Simulation summary

Zn solute atom at the [001] symmetric tilt Σ5 (310) grain boundary in face-centred cubic Al, solute on the Al site 2.4 Å away from the interface plane, boundary area of 1.01 nm² per solute atom by r2SCAN meta-GGA (remark: this method missed its lab check) => segregation energy from substitutional solution in bulk aluminum (negative when the solute is bound) -0.04 eV